SnB2TiS6 (space group R-3) (-0.5% biaxial strain in the (0001) plane) was studied in PET-OMat-S (machine-learned potential), where its energy difference ΔE with respect to the unstrained lattice equals 0.317 meV atom⁻¹ and its half-trace of the in-plane stress tensor (compression negative) equals -0.468 GPa.

NaInO2 (space group R3m) was studied in PET-OMAD-S+D3(BJ) (machine-learned potential), where its cell volume per atom equals 12.4 Å3/atom.